* the gas-phase dissociation C2H5Cl⁻ (in loosely held pieces) → CH2ClCH2⁻ (as loosely held pieces) + H, parent molecule: chloroethane: ωB97M-V//ωB97X-D3(BJ) (remark: not checked against measurements) dissociation energy at 0 K 1.51 eV
* gas-phase dissociation TiF4(NHMe2)⁻ → TiF4⁻ + HNMe2: ωB97M-V//ωB97X-D3(BJ) (remark: not checked against measurements) dissociation energy at 0 K 0.45 eV
* gas-phase dissociation SnMe3(CH2tBu)⁺ → SnMe3⁺ + CH2tBu: ωB97M-V//ωB97X-D3(BJ) (remark: not checked against measurements) dissociation energy at 0 K 1.11 eV
* gas-phase dissociation AlMe2(OSiH3)⁻ → AlMe(OSiH3)⁻ + CH3: ωB97M-V//ωB97X-D3(BJ) (remark: not checked against measurements) dissociation energy at 0 K 2.31 eV
* the gas-phase dissociation MoH(CO)5⁻ → Mo(CO)5 + H⁻: ωB97M-V//ωB97X-D3(BJ) (remark: not checked against measurements) dissociation energy at 0 K 3.87 eV
* gas-phase dissociation P(tBu)⁻ → P⁻ + tBu: ωB97M-V//ωB97X-D3(BJ) (remark: not checked against measurements) dissociation energy at 0 K 2.52 eV
* gas-phase dissociation SeCl(NMe2)⁺ → SeCl⁺ + NMe2: ωB97M-V//ωB97X-D3(BJ) (remark: not checked against measurements) dissociation energy at 0 K 3.47 eV
* gas-phase dissociation n-C3F7I⁻ → CF3CFCF2I⁻ (as loosely held pieces) + F, parent molecule: heptafluoro-1-iodopropane: ωB97M-V//ωB97X-D3(BJ) (remark: not checked against measurements) dissociation energy at 0 K 2.79 eV
* the gas-phase dissociation CaMe⁺ → Ca⁺ + CH3: ωB97M-V//ωB97X-D3(BJ) (remark: not checked against measurements) dissociation energy at 0 K 2.16 eV
* the gas-phase dissociation In(O2CH)3⁻ → In(O2CH)2 + O2CH⁻: ωB97M-V//ωB97X-D3(BJ) (remark: not checked against measurements) dissociation energy at 0 K 1.98 eV
* F⁻ + PBr dissociation channel of isolated PFBr⁻: ωB97M-V//ωB97X-D3(BJ) (remark: not checked against measurements) dissociation energy at 0 K 2.90 eV
* gas-phase dissociation BBr3(py)⁻ → BBr2(py) + Br⁻, py: pyridine: ωB97M-V//ωB97X-D3(BJ) (remark: not checked against measurements) dissociation energy at 0 K 1.23 eV